adsorbate reaction HI* + O* ⟶ OH* + I* on the (110) surface of molybdenum | harmonic transition-state theory on r2SCAN+rVV10//rev-vdW-DF2 (remark: the same calculation in rev-vdW-DF2 missed its lab check on barriers) | log10 of the forward rate constant in s⁻¹ (200 °C, per site at unit coverages) 11.8 | log10 of the forward rate constant in s⁻¹ (300 °C, per site at unit coverages) 12.0 | log10 of the forward rate constant in s⁻¹ (400 °C, per site at unit coverages) 12.1 | log10 of the backward rate constant in s⁻¹ (300 °C, per site at unit coverages) 0.3
the reaction (Cp)* → cyclo[CCHCHCHCH]* + H* on Ir(211) | harmonic transition-state theory on rev-vdW-DF2 (remark: this method missed its lab check on barriers) | log10 of the forward rate constant in s⁻¹ (200 °C) 2.7 | log10 of the forward rate constant in s⁻¹ (300 °C) 4.6 | log10 of the forward rate constant in s⁻¹ (400 °C) 6.0 | log10 of the backward rate constant in s⁻¹ (300 °C, per site at unit coverages) 4.1
the reaction Ru(acac)2(CO)2* + O* → Ru(acac)(CO)2* + CH3C(O)2CHC(CH3)O* on Ru(10-15), acac: acetylacetonate | harmonic transition-state theory on optB88-vdW//rev-vdW-DF2 (remark: the same calculation in rev-vdW-DF2 missed its lab check on barriers; a much lower path may exist; DFT didn't follow the whole path) | log10 of the forward rate constant in s⁻¹ (200 °C, per site at unit coverages) -2.0 | log10 of the forward rate constant in s⁻¹ (300 °C, per site at unit coverages) 0.6 | log10 of the forward rate constant in s⁻¹ (400 °C, per site at unit coverages) 2.4 | log10 of the backward rate constant in s⁻¹ (300 °C, per site at unit coverages) -14.8
the reaction Rh(EtCp)(cod)* → Rh(cyclo[CH2CH2CHCHCH2CHCHCH])(EtCp)* + H* on Rh(211), cod: 1,5-cyclooctadiene | harmonic transition-state theory on optB88-vdW//rev-vdW-DF2 (remark: the same calculation in rev-vdW-DF2 missed its lab check on barriers; the barrier may be far too high, as the path may not begin at the reactant's lowest pose) | log10 of the forward rate constant in s⁻¹ (200 °C) 6.1 | log10 of the forward rate constant in s⁻¹ (300 °C) 7.2 | log10 of the forward rate constant in s⁻¹ (400 °C) 8.0 | log10 of the backward rate constant in s⁻¹ (300 °C, per site at unit coverages) -2.9 | log10 of the reaction probability per collision from the gas (300 °C) 0.0
the reaction H2* + Cl* → HCl* + H* on Al-terminated Al3Ta(110) | harmonic transition-state theory on r2SCAN+rVV10//rev-vdW-DF2 (remark: the same calculation in rev-vdW-DF2 missed its lab check on barriers) | log10 of the forward rate constant in s⁻¹ (200 °C, per site at unit coverages) -4.7 | log10 of the forward rate constant in s⁻¹ (300 °C, per site at unit coverages) -2.1 | log10 of the forward rate constant in s⁻¹ (400 °C, per site at unit coverages) -0.3 | log10 of the backward rate constant in s⁻¹ (300 °C, per site at unit coverages) 12.5
H transfer from adsorbed SiH₃N(CH₃)₂ to the Si/Ti-terminated C54-TiSi₂(131) surface (unit cell with a < b < c) to give SiH₂N(CH₃)₂* and H* | harmonic transition-state theory on optB88-vdW//rev-vdW-DF2 (remark: the same calculation in rev-vdW-DF2 missed its lab check on barriers) | log10 of the forward rate constant in s⁻¹ (200 °C) 13.0 | log10 of the forward rate constant in s⁻¹ (300 °C) 13.1 | log10 of the forward rate constant in s⁻¹ (400 °C) 13.1 | log10 of the backward rate constant in s⁻¹ (300 °C, per site at unit coverages) 7.6 | log10 of the reaction probability per collision from the gas (300 °C) 0.0